DFT results

PtS2 (P-3m1), sheet, 4 layers; PET-OMAD-S+D3(BJ) (machine-learned potential); cleavage energy: 1.0 J/m²
BiSbSeTe2 (C2/m), sheet, 2 layers; PET-OMAD-S+D3(BJ) (machine-learned potential); cleavage energy: 0.7 J/m²
Al2TeSe (R3m), sheet, 1 layer; PBE+D3(BJ); cleavage energy: 0.3 J/m²
CuInTe2 (P-4m2), sheet, 5 layers; PET-OMat-S+D3(BJ) (machine-learned potential); cleavage energy: 0.5 J/m²